Within mBEEF, the (11-20) surface of LaKS2 (R-3m) (12.7 Å slab) is found to have an ionization energy of 4.81 eV.
Within PBEsol, the (11-20) surface of TiCsO6I (P312) (10.4 Å slab) is found to have an ionization energy of 7.45 eV.
The (110) surface of AlLiRb2H6 (Fm-3m) (8.4 Å slab) was studied in TM, where its ionization energy equals 4.40 eV.
The (100) surface of HgMgS2 (Pna21) (14.2 Å slab) was studied in vdW-DF2, where its ionization energy equals 6.17 eV.
The (001) surface of SrGeSe3 (C2/m) (9.4 Å slab) was studied in MS-B86bl, where its ionization energy equals 5.11 eV.
The (100) surface of AlBP2 (Pmn21) (15.5 Å film) was studied in r²SCAN+D3(BJ), where its ionization energy equals 5.27 eV.
The (100) surface of Cs2SbOF5 (I4mm) (12.6 Å film) was studied in PBEsol, where its ionization energy equals 6.11 eV.
A sheet of ScTeI (Pmmn) (1 layer) was studied in HISS, where its ionization energy equals 5.91 eV.
The (11-20) surface of Cs2Rb2HgBi2 (R-3m) (6.4 Å film) was studied in PBEsol, where its ionization energy equals 2.17 eV.
Within HSE06, the (100) surface of CdZn4SeTe4 (Imm2) (8.6 Å film) is found to have an ionization energy of 5.88 eV.
Within HISS+SOC, the (11-20) surface of InAsF6 (R-3) (3.8 Å slab) is found to have an ionization energy of 8.61 eV.
A sheet of MgI2 (R-3m) (3 layers) was studied in optB86b-vdW, where its ionization energy equals 6.53 eV.
The (11-20) surface of CsNaPH (P3m1) (20.3 Å film) was studied in PBEsol, where its ionization energy equals 2.93 eV.
Within PBEsol+D3(BJ), the (100) surface of Sr5Se4Te (I4/m) (19.9 Å slab) is found to have an ionization energy of 4.24 eV.
The (11-20) surface of Al3Ga2P5 (R3m) (7.7 Å slab) was studied in PBEsol, where its ionization energy equals 5.60 eV.
The (11-20) surface of HgZn4Se2Te3 (R3m) (8.5 Å film) was studied in HSE06, where its ionization energy equals 5.80 eV.